Crystal  System  Theory  Remark  Result
Co-segregated Rh(111)/TiN(001) coincidence interface  substitution at the most compressed Rh site, coverage one solute per 1.00 nm², 16 and 11 surface cells matched, relative rotation 4.3°, TiN strained 2.4% and -0.8%  DFT-r2SCAN  not checked against measurements; an idealized interface, with no sites tried inside the TiN  segregation energy relative to a substitutional site in bulk Rh (negative = favorable segregation) -0.11 eV
Zn at the Rh(111)/α-quartz SiO2(0001) coincidence interface with O-terminated SiO2  1 solute per 0.81 nm², 13:4 surface unit cell match, twist angle 13.9°, SiO2 strain -1.5% and -1.5%  RPBE  not checked against measurements; an idealized interface, with no sites tried inside the SiO2  lowest segregation energy, referenced to a substitutional site in bulk Rh (negative values favour segregation) -0.94 eV